Computed values

With r2SCAN meta-GGA, we obtain for Sr$_{2}$Pt$_{6}$SbAs (space group Pmmn) a mean Bader charge (Sr) of 1.48 e, a mean Bader charge (Pt) of -0.61 e, a mean Bader charge (Sb) of 0.55 e and a mean Bader charge (As) of 0.14 e.
With r2SCAN meta-GGA, we obtain for Mg$_{2}$VNi$_{3}$Sb$_{3}$ (space group Cc) a mean Bader charge (Mg) of 1.61 e, a mean Bader charge (V) of 1.12 e, a mean Bader charge (Ni) of -0.86 e and a mean Bader charge (Sb) of -0.59 e.
With r2SCAN meta-GGA, we obtain for Au$_{5}$Zn$_{5}$Al$_{2}$ (space group R$\bar{3}$m) a mean Bader charge (Au) of -1.23 e, a mean Bader charge (Zn) of 0.50 e and a mean Bader charge (Al) of 1.82 e.
Calculations on ZnMnSn$_{2}$O$_{6}$ (space group R3) with r2SCAN+U yield a mean Bader charge (Zn) of 1.38 e, a mean Bader charge (Mn) of 1.55 e, a mean Bader charge (Sn) of 2.52 e and a mean Bader charge (O) of -1.33 e.
With r2SCAN meta-GGA, we obtain for Zr$_{4}$Cr (space group I4/m) a mean Bader charge (Zr) of 0.26 e and a mean Bader charge (Cr) of -1.06 e.
Calculations on Hf$_{6}$As$_{2}$S (space group C2/m) with r2SCAN meta-GGA yield a mean Bader charge (Hf) of 0.90 e, a mean Bader charge (As) of -1.82 e and a mean Bader charge (S) of -1.73 e.
Calculations on Bi2ZrF11 (space group Ibam) with r2SCAN meta-GGA yield a mean Bader charge (Bi) of 2.49 e, a mean Bader charge (Zr) of 2.93 e and a mean Bader charge (F) of -0.72 e.
Calculations on SrAlSiH (space group P3m1) with r2SCAN meta-GGA yield a mean Bader charge (Sr) of 1.42 e, a mean Bader charge (Al) of 1.85 e, a mean Bader charge (Si) of -2.43 e and a mean Bader charge (H) of -0.85 e.
With r2SCAN meta-GGA, we obtain for PdRhTe$_{3}$ (space group Cmc2$_{1}$) a mean Bader charge (Pd) of -0.14 e, a mean Bader charge (Rh) of -0.19 e and a mean Bader charge (Te) of 0.11 e.
Calculations on Sr2Pd3AgIn4 (space group P-4m2) with r2SCAN meta-GGA yield a mean Bader charge (Sr) of 1.43 e, a mean Bader charge (Pd) of -1.00 e, a mean Bader charge (Ag) of -0.59 e and a mean Bader charge (In) of 0.18 e.
Calculations on Ca2BiIrO8 (space group Cmmm) with r2SCAN meta-GGA yield a mean Bader charge (Ca) of 1.61 e, a mean Bader charge (Bi) of 2.50 e, a mean Bader charge (Ir) of 2.49 e and a mean Bader charge (O) of -1.03 e.
With r2SCAN+rVV10, we obtain for C$_{20}$H$_{10}$F$_{2}$N$_{2}$O$_{2}$ (space group P$\bar{1}$) a mean Bader charge (C) of 0.26 e, a mean Bader charge (H) of 0.11 e, a mean Bader charge (O) of -1.18 e, a mean Bader charge (N) of -1.28 e and a mean Bader charge (F) of -0.69 e.
Calculations on Ba$_{2}$Cu$_{5}$Al$_{5}$ (space group Amm2) with r2SCAN meta-GGA yield a mean Bader charge (Ba) of 1.17 e, a mean Bader charge (Cu) of -1.33 e and a mean Bader charge (Al) of 0.86 e.
With r2SCAN meta-GGA, we obtain for SrAg$_{6}$Sn$_{6}$ (space group Immm) a mean Bader charge (Sr) of 1.35 e, a mean Bader charge (Ag) of -0.21 e and a mean Bader charge (Sn) of -0.01 e.
Calculations on Mg$_{7}$Sb (space group Fm$\bar{3}$m) with r2SCAN meta-GGA yield a mean Bader charge (Sb) of -2.71 e.
With r2SCAN meta-GGA, we obtain for Cu4Au3Al (space group Immm) a mean Bader charge (Cu) of 0.20 e, a mean Bader charge (Au) of -0.89 e and a mean Bader charge (Al) of 1.85 e.
With r2SCAN+U, we obtain for Li$_{2}$MgPuO$_{4}$ (space group I$\bar{4}$m2) a mean Bader charge (Li) of 0.90 e, a mean Bader charge (Mg) of 1.75 e, a mean Bader charge (Pu) of 2.33 e and a mean Bader charge (O) of -1.47 e.
With r2SCAN meta-GGA, we obtain for BaMg$_{2}$PtIn (space group I4mm) a mean Bader charge (Ba) of 1.22 e, a mean Bader charge (Mg) of 1.38 e, a mean Bader charge (Pt) of -2.51 e and a mean Bader charge (In) of -1.47 e.
With r2SCAN meta-GGA, we obtain for La$_{3}$MgIr$_{2}$ (space group Ibam) a mean Bader charge (La) of 1.27 e, a mean Bader charge (Mg) of 1.08 e and a mean Bader charge (Ir) of -2.45 e.
With r2SCAN meta-GGA, we obtain for Ba$_{2}$Zn$_{2}$Ga (space group C2/m) a mean Bader charge (Ba) of 1.06 e, a mean Bader charge (Zn) of -0.67 e and a mean Bader charge (Ga) of -0.78 e.
With r2SCAN+U+rVV10, we obtain for HgInVCl$_{6}$ (space group C2) a mean Bader charge (Hg) of 0.06 e, a mean Bader charge (In) of 1.74 e, a mean Bader charge (V) of 1.78 e and a mean Bader charge (Cl) of -0.60 e.
Calculations on Tl$_{8}$SI$_{3}$Cl$_{3}$ (space group R$\bar{3}$m) with r2SCAN+rVV10 yield a mean Bader charge (Tl) of 0.62 e, a mean Bader charge (S) of -1.02 e, a mean Bader charge (I) of -0.59 e and a mean Bader charge (Cl) of -0.73 e.
With r2SCAN+rVV10, we obtain for AgPbBiCl$_{6}$ (space group P$\bar{3}$1c) a mean Bader charge (Ag) of 0.63 e, a mean Bader charge (Pb) of 1.37 e, a mean Bader charge (Bi) of 1.77 e and a mean Bader charge (Cl) of -0.63 e.
Calculations on Na$_{2}$CaP$_{2}$S$_{6}$·8H$_{2}$O (space group C2/c) with r2SCAN+rVV10 yield a mean Bader charge (Na) of 0.88 e, a mean Bader charge (Ca) of 1.68 e, a mean Bader charge (H) of 0.59 e, a mean Bader charge (P) of 1.39 e, a mean Bader charge (O) of -1.26 e and a mean Bader charge (S) of -0.94 e.
Calculations on Al$_{2}$Te$_{3}$ (space group R3) with r2SCAN+rVV10 yield a mean Bader charge (Al) of 1.94 e and a mean Bader charge (Te) of -1.30 e.
Calculations on La$_{5}$Ru$_{2}$Pt (space group I4/mcm) with r2SCAN meta-GGA yield a mean Bader charge (La) of 1.05 e, a mean Bader charge (Ru) of -1.61 e and a mean Bader charge (Pt) of -2.05 e.
Calculations on monoclinic CeCo2CmO6 (space group P21, No. 4) with r2SCAN+U yield a mean Bader charge (Ce) of 2.40 e, a mean Bader charge (Co) of 1.53 e, a mean Bader charge (Cm) of 2.13 e and a mean Bader charge (O) of -1.27 e.
With r2SCAN meta-GGA, we obtain for tetragonal scheelite BiVO4 (space group I41/a) a mean Bader charge (Bi) of 2.13 e, a mean Bader charge (V) of 2.28 e and a mean Bader charge (O) of -1.10 e.
Calculations on HgGeSe (space group C2/m) with r2SCAN+rVV10 yield a mean Bader charge (Hg) of 0.01 e, a mean Bader charge (Ge) of 0.64 e and a mean Bader charge (Se) of -0.65 e.
With r2SCAN meta-GGA, we obtain for Sr3Ga2GeSi (space group Imm2) a mean Bader charge (Sr) of 1.33 e, a mean Bader charge (Ga) of -0.55 e, a mean Bader charge (Ge) of -1.47 e and a mean Bader charge (Si) of -1.42 e.
With r2SCAN meta-GGA, we obtain for Ni4AlSi (space group Pmc21) a mean Bader charge (Ni) of -0.63 e, a mean Bader charge (Al) of 2.03 e and a mean Bader charge (Si) of 0.50 e.
Calculations on V$_{4}$AuInC$_{2}$ (space group P$\bar{6}$m2) with r2SCAN meta-GGA yield a mean Bader charge (V) of 1.27 e, a mean Bader charge (Au) of -0.88 e, a mean Bader charge (In) of -0.52 e and a mean Bader charge (C) of -1.84 e.